{"compound": "Zr2Sn2PtS10", "space_group": "P3m1", "system": "neutral S vacancy (site 7 of 10), 45-atom cell", "method": "HSE06+D3(BJ)", "calculated widest gap near the Fermi level [eV]": 1.211, "calculated gap between filled and empty levels [eV]": 1.211}
{"compound": "YIrBi", "space_group": "P-62m", "system": "(10-10) face, 19.7 Å thick", "method": "r2SCAN", "work function [eV]": 3.2}